crystal  space group  case  method  remark  result  lab value
cubic BePt$_2$Ge  Fm$\bar{3}$m  -  PBEsol  -  calculated density 14.56 g/cm^3; mean nearest-neighbour (NN) spacing 2.595 angstrom; lattice parameter along the a axis 5.993 angstrom; mean distance between the germanium site and the 8 closest atoms 2.595 angstrom  -
trigonal ScInO$_3$  P3m1  -  PBEsol  -  calculated density 5.892 g/cm^3; mean nearest-neighbour (NN) spacing 2.115 angstrom; lattice parameter along the a axis 3.371 angstrom; unit cell dimension c 5.949 angstrom; mean distance between the indium site and the 7 closest atoms 2.298 angstrom  -
HfZrVN3  P3m1  -  r2SCAN  doubtful  calculated density 9.290 g/cm^3; mean nearest-neighbour (NN) spacing 2.178 angstrom; lattice parameter along the a axis 3.160 angstrom; unit cell dimension c 7.497 angstrom; mean distance between the vanadium site and the 6 closest atoms 2.156 angstrom  -
cubic strontium titanium trioxide  -  uniaxially strained by +1% along [110]  PBEsol  -  calculated density 5.145 g/cm^3; mean nearest-neighbour (NN) spacing 2.107 angstrom; shortest O nearest-neighbour distance 1.941 angstrom; longest O–neighbour distance in the first coordination sphere 1.953 angstrom; mean transverse strain ε$_{trans}$ -0.236 %  unstrained SrTiO3 (Pm-3m): density 5.123 g/cm³ (298 K)
monoclinic PtHfSe$_4$  P2/m  -  PBE+D3(BJ)  -  calculated density 8.521 g/cm^3; mean nearest-neighbour (NN) spacing 2.574 angstrom; lattice parameter along the a axis 5.894 angstrom; unit-cell parameter b 3.739 angstrom; unit cell dimension c 6.101 angstrom; ∠(a, c) of the conventional cell 92.21 deg  -
orthorhombic AgCoSi$_2$  Pmn2$_1$  -  PBEsol  -  calculated density 6.746 g/cm^3; mean nearest-neighbour (NN) spacing 2.334 angstrom; lattice parameter along the a axis 3.186 angstrom; unit-cell parameter b 5.667 angstrom; unit cell dimension c 6.080 angstrom; mean distance between the silicon site and the 8 closest atoms 2.517 angstrom  -
cubic TiOSe  F$\bar{4}$3m  -  PBEsol  -  calculated density 5.233 g/cm^3; mean nearest-neighbour (NN) spacing 2.451 angstrom; lattice parameter along the a axis 5.660 angstrom; mean distance between the titanium site and the 8 closest atoms 2.451 angstrom  -
NaCl-type aluminium antimonide  -  -  PBEsol  -  calculated density 5.358 g/cm^3; mean nearest-neighbour (NN) spacing 2.846 angstrom; lattice parameter along the a axis 5.692 angstrom; shortest Al nearest-neighbor distance 2.846 angstrom  AlSb (cubic, F-43m): density 4.26 g/cm³ (298 K)
rhombohedral SrGeCO  R3m  -  PBEsol  -  calculated density 4.286 g/cm^3; mean nearest-neighbour (NN) spacing 2.090 angstrom; lattice parameter along the a axis 3.647 angstrom; unit cell dimension c 19.00 angstrom; mean distance between the strontium site and the 4 closest atoms 2.505 angstrom  -
monoclinic CdMg$_2$Ge$_3$O$_6$  Cm  -  r2SCAN  -  calculated density 4.611 g/cm^3; mean nearest-neighbour (NN) spacing 1.941 angstrom; lattice parameter along the a axis 13.54 angstrom; unit-cell parameter b 3.073 angstrom; unit cell dimension c 8.346 angstrom; ∠(a, c) of the conventional cell 99.88 deg  -
MgIn4P4O  P-43m  -  PBEsol  -  calculated density 5.103 g/cm^3; mean nearest-neighbour (NN) spacing 2.337 angstrom; lattice parameter along the a axis 5.876 angstrom; average first-shell bond length around the In site 2.204 angstrom  -
trigonal SbAuNiSn  P3m1  -  PBE  -  calculated density 10.04 g/cm^3; mean nearest-neighbour (NN) spacing 2.670 angstrom; lattice parameter along the a axis 4.183 angstrom; unit cell dimension c 5.416 angstrom; mean distance between the antimony site and the 6 closest atoms 2.778 angstrom  -
tetragonal InYN$_2$  P4/mmm  -  PBEsol  -  calculated density 7.093 g/cm^3; mean nearest-neighbour (NN) spacing 2.385 angstrom; lattice parameter along the a axis 3.372 angstrom; unit cell dimension c 4.770 angstrom; mean distance between the yttrium site and the 6 closest atoms 2.385 angstrom  -
B2 PdMn  -  +0.5% biaxial strain parallel to (001)  PBEsol  -  calculated density 9.547 g/cm^3; mean nearest-neighbour (NN) spacing 2.632 angstrom; shortest Mn nearest-neighbour distance 2.632 angstrom; longest Mn–neighbour distance in the first coordination sphere 2.632 angstrom; strain perpendicular to the (001) plane -2.062 %  -
cubic PtIr$_3$  Pm$\bar{3}$m  -  PBEsol  -  calculated density 22.43 g/cm^3; mean nearest-neighbour (NN) spacing 2.723 angstrom; lattice parameter along the a axis 3.851 angstrom; mean distance between the iridium site and the 12 closest atoms 2.723 angstrom  -
tetragonal Bi$_2$AlTlHf  P$\bar{4}$m2  -  PBEsol  -  calculated density 8.859 g/cm^3; mean nearest-neighbour (NN) spacing 2.989 angstrom; lattice parameter along the a axis 4.151 angstrom; unit cell dimension c 9.007 angstrom; mean distance between the bismuth site and the 4 closest atoms 2.944 angstrom  -
Al2TeSe  P3m1  -  r²SCAN+D3(BJ)  -  calculated density 3.866 g/cm^3; mean nearest-neighbour (NN) spacing 2.544 angstrom; lattice parameter along the a axis 3.913 angstrom; unit cell dimension c 16.88 angstrom; mean distance between the aluminum site and the 4 closest atoms 2.561 angstrom  -
CoAl  R-3m  spins alternating (0001) planes  PBE  -  calculated density 5.768 g/cm^3; mean nearest-neighbour (NN) spacing 2.495 angstrom  CoAl (Pm-3m): density 6.07 g/cm³ (pycnometric)
orthorhombic SnZrH$_2$  Pmm2  -  PBE  -  calculated density 5.760 g/cm^3; mean nearest-neighbour (NN) spacing 2.016 angstrom; lattice parameter along the a axis 3.321 angstrom; unit-cell parameter b 3.364 angstrom; unit cell dimension c 16.41 angstrom; mean distance between the tin site and the 4 closest atoms 2.371 angstrom  -
InGa5AsSb5  Pmm2  -  PBEsol  -  calculated density 5.584 g/cm^3; mean nearest-neighbour (NN) spacing 2.624 angstrom; lattice parameter along the a axis 4.312 angstrom; unit-cell parameter b 4.313 angstrom; unit cell dimension c 18.34 angstrom; mean distance between the arsenic site and the 4 closest atoms 2.532 angstrom  -
rhombohedral Sc$_3$GaO$_6$  R$\bar{3}$  -  PBE  -  calculated density 4.175 g/cm^3; mean nearest-neighbour (NN) spacing 2.049 angstrom; lattice parameter along the a axis 5.296 angstrom; unit cell dimension c 14.77 angstrom; mean distance between the scandium site and the 6 closest atoms 2.144 angstrom  -
rhombohedral TaNa$_2$SbO$_6$  R$\bar{3}$  under an applied pressure of 9 GPa  PBE  -  calculated density 6.459 g/cm^3; mean nearest-neighbour (NN) spacing 2.036 angstrom; mean distance between the sodium site and the 3 closest atoms 2.293 angstrom  -
tetragonal TaAlPb$_2$O$_6$  P4/mmm  -  PBE  -  calculated density 9.492 g/cm^3; mean nearest-neighbour (NN) spacing 2.107 angstrom; lattice parameter along the a axis 3.986 angstrom; unit cell dimension c 7.907 angstrom; mean distance between the lead site and the 12 closest atoms 2.819 angstrom  -
tetragonal NiCu$_5$Ti$_4$  P4/mmm  -  PBE  -  calculated density 6.743 g/cm^3; mean nearest-neighbour (NN) spacing 2.608 angstrom; lattice parameter along the a axis 3.108 angstrom; unit cell dimension c 14.48 angstrom; average first-shell bond length around the Cu site 2.779 angstrom  -